r²SCAN predicts that Li₂Pd₃Be₂ (I4/mmm) has a bulk modulus B of 65 GPa.

r²SCAN predicts that Ti₂NbB₄ (001) (Imm2) has a surface energy σ of 2.97 J/m^2.

r²SCANh gives Ca₁₁ZrC₂₄ (C2/m) a calculated bandgap of 1.14 eV.

PBEsol against the same mixture relaxed again predicts that Ta₃Ru₈Sn₅ (P4/mmm) (compare: mixture) has a PBEsol energy relative to the mixture of competing phases of 32 meV per atom.

r²SCAN+U predicts that SrCu₃O₄ (Pm3̄n) has a ΔHf of -1.33 eV atom⁻¹.

r²SCAN predicts that Li2AcInSe4 (I-42m) has a ΔHf of -1.51 eV atom⁻¹.

r²SCAN predicts that LaB₃N (I4/mmm) has a volume of 11.9 Å³/atom.

r²SCAN gives SrPdO₃ (Cmcm) a ΔHf of -1.61 eV atom⁻¹.

r²SCAN gives Gd₃Cu₅ (Cmcm) a ΔHf of -0.19 eV atom⁻¹.

r²SCAN gives TaWTcC2N (Amm2) a ΔHf of -0.46 eV atom⁻¹.

r²SCAN gives ZrTaS (P4/nmm) a calculated bandgap of 0.00 eV.

r²SCAN gives LiCuAl₂S₄ (Pc) a volume of 19.1 Å³/atom.